| formula | space group | system | theory | remark | result |
|---|---|---|---|---|---|
| AlMo14W | P4/mmm | - | HISS | - | mean density of states in a window of roughly ±0.4 eV centred on EF 0.421 states/eV per atom |
| NiCu7Zn4 | P-1 | - | r2SCAN meta-GGA | - | mean density of states in a window of roughly ±0.4 eV centred on EF 0.322 states/eV per atom |
| wurtzite BP | P63mc | Pd-for-B substitution, 1 out of 36 | DFT-LDA | doubtful: it includes the strain energy of another functional's geometry | substitution energy 3.32 eV |
| Al2FeRh3(101) | P4/mmm | film thickness 5.6 Å | r2SCAN meta-GGA | - | electron work function 4.19 eV |
| ordered Hf0.5Ti0.5VSe4 | C2/m | 2D form, 1L nanosheet | r2SCAN meta-GGA | - | net spin moment 0.20 μB/atom |
| Fe6Ge4Mg(0001) | R-3m | film thickness 6.5 Å | GGA-PBEsol | doubtful | mean density of states in a window of roughly ±0.2 eV centred on EF 0.846 states/eV per atom; spin polarisation in the vicinity of the Fermi level -38.49 % |
| ordered W0.5Mo0.5S1.5Te0.5 | R3m | neutral Te-site vacancy, periodic cell with 54 atoms | r²SCAN+D3(BJ) | - | average outward breathing displacement of the defect's nearest neighbours -0.054 angstrom; maximum displacement of a host atom from its unrelaxed position 0.124 angstrom |
| CoMg4NiSc4 | Cmmm | - | r2SCAN meta-GGA | - | mean density of states in a window of roughly ±0.4 eV centred on EF 0.565 states/eV per atom; spin polarisation in the vicinity of the Fermi level -5.60 % |
| S8Sn3Ti | P2/m | - | HSE06+D3 | - | average spacing between adjacent layers 6.028 angstrom |
| Ba2Ir2BGe2 | C2/m | neutral Ge-on-B antisite, 28-atom cell, from the pure elements | rev-vdW-DF2 | doubtful: it includes the strain energy of another functional's geometry | formation energy E_f 0.90 eV |
| ZrTiWSi2 | Cmmm | - | PET-OMAD-S (machine-learned potential) | - | vt (polycrystal) 3.603 km/s; elastic Debye temperature θD 476.7 K |
| Na5CuO2Te | P4/mmm | - | HSE06 hybrid DFT | - | theoretical largest Eg near the Fermi energy 2.725 eV; theoretical energy gap between occupied and unoccupied states 2.725 eV |